DFT (r2SCAN) gives La2Ni3PdGe4 [P-4m2] a Pd 4d orbital occupancy per atom of 9.2, an occupied Pd 4d band centre relative to EF of -3.63 eV, a Ge 4s orbital occupancy per atom of 1.4, an occupied Ge 4s band centre relative to EF of -8.83 eV, a Ge 4p orbital occupancy per atom of 2.9 and an occupied Ge 4p band centre relative to EF of -3.13 eV.